At the r²SCAN level, wurtzite CuH shows a magnetization M of 0.0 μ_B/atom.
At the HSE06 under pressure (with r2SCAN's cells and pressures) level, Cs₂CuAuO₂ (Fmmm, No. 69) shows a HSE06 band gap volume deformation potential of 1.08 eV and a HSE06 minimum direct gap deformation potential dE_g^dir/d ln V of 1.08 eV.
At the r2SCAN+U level, Sr₃Mn₂Re₂O₁₂ (P2₁, No. 4) shows a magnetization M of 0.0 μ_B/atom.
At the r2SCAN+rVV10 level, USi₃O₉ (P6̄c2, No. 188) shows a magnetization M of 0.0 μ_B/atom.
According to r2SCAN+rVV10, RbAlTiO₄ (P2₁/m, No. 11) has a calculated band-gap energy of 3.4 eV.
At the PBE level, Rb₂NiPdF₆ (Fm3̄m, No. 225) shows a calculated minimum vertical gap between the valence and conduction bands of 1.04 eV.
At the r²SCAN level, HfPt₃ (P6₃/mmc, No. 194) shows a bulk modulus B of 250 GPa.
At the HSE06 level, RbNa₂Cd₃As₃ (P6₃/mcm, No. 193) shows a calculated minimum vertical gap between the valence and conduction bands of 0.36 eV.
According to PBE, Li₂BeAl (F4̄3m, No. 216) has a magnetization M of 0.0 μ_B/atom.
At the r²SCAN level, ScNbAl₄ (F4̄3m, No. 216) shows a shear modulus G of 103 GPa and an elastic modulus of 242 GPa.
At the r2SCAN linear response level, Li₂ReO₃ (P4/mmm, No. 123) shows a magnon bandwidth from linear-response theory of 364 meV, a Weiss constant θ from linear-response J_ij of -1184 K and a linear-response magnon speed of 131.0 km s⁻¹.
According to r²SCAN, BaP₂O₆ (I4̄2d, No. 122) has a volumetric mass density of 3.77 g cm⁻³, a decomposition energy (negative if stable) of 47 meV per atom and a cohesive energy of 5.56 eV/atom. In experiments on BaP2O6 (amorphous), the density is 3.66 g/cm³ (melt-quenched glass).
According to r2SCAN+rVV10, Ba2BiI (R-3m) has a volumetric mass density of 5.50 g cm⁻³, a decomposition energy (negative if stable) of -15 meV per atom and a cohesive energy of 3.70 eV/atom.
At the r2SCAN+rVV10 level, CuAlTe2 (I-42d) shows an atomic volume of 27 Å³ per atom.
At the r²SCAN level, TcAl (P4/nmm, No. 129) shows a volumetric mass density of 7.41 g cm⁻³, a cohesive energy of 5.38 eV/atom and a N(E_F) of 0.164 per eV per atom.
At the r²SCAN level, LiTiAl2 (I4/mmm) shows a calculated band-gap energy of 0.0 eV.
According to r²SCAN, ZrFe4P12 (Im-3) has an atomic volume of 14 Å³ per atom.
According to r²SCAN, Rb2Mn2CrS4 (Ibam) has a magnetization M of 0.0 μ_B/atom.
At the r2SCAN+U level, NaMnF₄ (Cmm2, No. 35) (remark: the magnetic order is undecided) shows a site magnetic moment (max.) of 3.36 Bohr magnetons, a μ_0M_s of 0.60 T and an energy of the lowest non-ferromagnetic order relative to the ferromagnetic state of 0.0 meV per magnetic atom. Measurements on NaMnF4 (phase not stated) find an ordered moment of 3.52 μB (for Mn, 4 K, neutron powder diffraction).
According to r2SCAN0, RbB₂F₇ (Cm, No. 8) has an atomic volume of 16 Å³ per atom.
According to r²SCAN, U₃P₃S (R3̄, No. 148) has an atomic volume of 21 Å³ per atom.
According to r2SCAN+rVV10, BiSbIBr (C2/m, No. 12) has a formation enthalpy of -0.4 eV/atom.
According to HSE06, Al₃PSe₃ (Cm, No. 8) has a calculated band-gap energy of 1.8 eV.
According to r2SCAN+rVV10, RbNa₃Pd₂C₄ (P3m1, No. 156) has a bulk modulus B of 44 GPa.
According to r²SCAN, BiF₃ (Cmcm, No. 63) has a volumetric mass density of 8.01 g cm⁻³, a decomposition energy (negative if stable) of 22 meV per atom and a cohesive energy of 3.82 eV/atom. In the lab, BiF3 (phase not stated) shows a density of 7.9 g/cm³ and a cohesive energy of 3.47 eV per atom (heats of formation).
At the r2SCAN+U level, ZnNi₄O₈ (C2/m, No. 12) shows a formation enthalpy of -0.8 eV/atom.
At the r2SCAN+rVV10 level, TlFeSe₂ (Fdd2, No. 43) shows a volumetric mass density of 6.31 g cm⁻³ and a cohesive energy of 3.56 eV/atom.
According to r2SCAN+rVV10, ZnAl₄TcS₈ (Pmn2₁, No. 31) has an atomic volume of 18 Å³ per atom.
At the r2SCAN+U level, BiFeO₃ (R3̄, No. 148) shows a site magnetic moment (max.) of 4.01 Bohr magnetons, a μ_0M_s of 0.00 T and an energy of the lowest non-ferromagnetic order relative to the ferromagnetic state of -9 meV per magnetic atom. As measured, BiFeO3 (R3c) has an ordered moment of 3.75 μB (for Fe) and a saturation magnetisation of 0.0013 T (298 K, approximate, epitaxial film of an antiferromagnet).
At the r²SCAN level, MoBeB (I41md) shows an atomic volume of 9 Å³ per atom.
At the PBE+U level, VReCl₆ (Pnnm, No. 58) shows a formation enthalpy of -1.2 eV/atom.
According to r2SCAN+U, Li₅Fe₂Al₃O₁₀ (C2/m, No. 12) has a magnetization M of 0.0 μ_B/atom.